Simulation summary

a-SiO$_{2}$ slab with 4.1 surface OH per nm², reaction O-H* + Ru(EtCp)2 → O-Ru(EtCp)* + EtCpH (Ru(EtCp)2 = bis(ethylcyclopentadienyl)ruthenium) at a full inhibitor layer of trimethoxy(phenyl)silane (bound by SiPh(OMe)3 + H* → SiC8H11O2* + CH4O; 2.1 per nm²), 1.45 nm² supercell | HSE06-D3(BJ)//r2SCAN+rVV10 (remark: not checked against measurements; one patch of a glass that a learned potential made; the slab has a lower form) | TS energy relative to separated reactants 2.46 eV | barrier height measured from the adsorbed state 3.23 eV | reaction energy before product desorption, relative to the separated reactants 1.67 eV | ΔE$_{rxn}$ (separated reactants → separated products) 1.99 eV